PET-OMAD-S (machine-learned potential) gives Cu2InSeS2 in Cc, monoclinic a cell volume per atom of 20.3 Å^3/atom.
GGA-PBEsol gives VCrPt6 in P-6m2, hexagonal (remark: without LO-TO splitting) a top zone-centre optical mode of 211 cm⁻¹.
rVV10 gives C18H18Br2N2O2 in P-1 (at 2 GPa) a calculated minimum direct band gap of 3.168 eV.
PBEsol+DMFT predicts that Fe10MnCo in P-1, triclinic has a calculated energy gap of 0.00 eV.
SOGGA predicts that Cu2GeTe3 in Immm has a density of states within about 0.2 eV of the Fermi energy of 0.461 states/eV per atom.
r²SCAN+rVV10 gives Pb4Cd2O4BrCl3 in P1 a harmonic average of the effective mass of holes over crystal directions of 1.281 m0.
HSE gives CsKVF2Br4 in I-4m2 (on the lattice of CsRbVF2Br4) (remark: doubtful) a harmonic average of the effective mass of holes over crystal directions of 1.391 m0.
HSE predicts that palmierite-type Sr3V2O8 (+3% biaxial strain in the (0001) plane) has a relative change in the (0001) interplanar spacing of -1.818 %.